At the level of a mean-field microkinetic model on r2SCAN+rVV10//rev-vdW-DF2 (worse than guessing on published processes), thermal ALD of W on W(110) from W(CH3)6, then CH3CH2OH (doses: 10 Pa for 2 s then 100 Pa for 10 s, with 5 s purges) (remark: this model missed its lab check; the model has no sink for the precursor's carbon, so any that stays limits growth; saturation is unsure, as dense layers rebuild the surface; no growth of W, with solid C favoured; that may be false, as this functional puts deposition too far uphill) shows a net growth per cycle (GPC) of W at 100 °C of 0.00 atoms/nm², a net growth per cycle (GPC) of W at 200 °C of 0.00 atoms/nm², a net growth per cycle (GPC) of W at 300 °C of 0.00 atoms/nm² and a net growth per cycle (GPC) of W at 400 °C of 0.00 atoms/nm².